Ni3Cu7 (C2/m), (110) surface, 10.2 Å film | DFT-r2SCAN | mean distance to the nearest neighbour 2.449 Å | distance between the film's outermost nuclei 9.338 Å | shortest distance between two atoms 2.415 Å
KCrO2 (P63/mmc), (11-20) surface, 7.6 Å film | DFT-HSE06 (remark: not the ground state) | mean distance to the nearest neighbour 2.086 Å | distance between the film's outermost nuclei 7.655 Å | shortest distance between two atoms 1.873 Å
Au₃Sn₄, slab model of the (100) surface, ≈8-Å-thick layer with the outermost Sn substituted by Ge, indices in the ordered crystal's lattice basis | DFT-PBEsol | mean distance to the nearest neighbour 2.672 Å | height between the outermost atoms 6.484 Å | distance from a replaced site to the nearest atom of the rest of the film 2.495 Å
TaRuFeAl (F-43m), (110) surface, 12.7 Å film | DFT-r2SCAN | mean distance to the nearest neighbour 2.550 Å | distance between the film's outermost nuclei 10.86 Å | shortest distance between two atoms 2.453 Å
orthorhombic Ag₂SnTe₃(010) surface (Fdd2, orthorhombic), t_film = 6.8 Å | DFT-PBEsol | mean distance to the nearest neighbour 2.738 Å | distance between the film's outermost nuclei 4.998 Å | shortest distance between two atoms 2.733 Å
monoclinic In₅P₃Sb₂(100) surface (C2, monoclinic), t_film = 19.4 Å | DFT-r2SCAN | mean distance to the nearest neighbour 2.620 Å | distance between the film's outermost nuclei 19.05 Å | shortest distance between two atoms 2.540 Å
tetragonal VAu₈(110) surface (I4/mmm, tetragonal), t_film = 6.2 Å | DFT-r2SCAN (remark: not the ground state) | mean distance to the nearest neighbour 2.834 Å | distance between the film's outermost nuclei 4.061 Å | shortest distance between two atoms 2.832 Å
Ga4BP4Sb, (11-20) film, about 8 Å thick (on the ordered crystal's own axes), with N for the outermost P | DFT-PBEsol | mean distance to the nearest neighbour 2.030 Å | height between the outermost atoms 6.956 Å | distance from a replaced site to the nearest atom of the rest of the film 1.865 Å